First-principles data

Compound  Symmetry  Functional  Remark  Hole effective mass mh* harmonically averaged over directions [mₑ]
cubic ordered Cd0.5Zn0.5Al2O4  F-43m, #216  PBE+D3(BJ)  doubtful  0.885